pristine Cu(111), surface Cu atom (bonded to 9 Cu, and to O of the adsorbate; level with the adsorbate-free surface's top heavy atom; one of 5 alike) beside reacted HNO3 (split into NO2 (on Cu) and OH (on Cu)), coverage 1.14 per nm² by PBEsol ΔSCF on r2SCAN+rVV10 geometries (remark: other products may be lower) => Cu 2p3/2 binding energy (referenced to the Fermi level, calibrated to one measured line) 932.39 eV, ΔBE(Cu 2p3/2) vs. the substrate peak -0.42 eV